First-principles data

We ran DFT-HSE06 on MgTeMoO6 (P2_12_12) and found that its calculated band gap is 4.18 eV.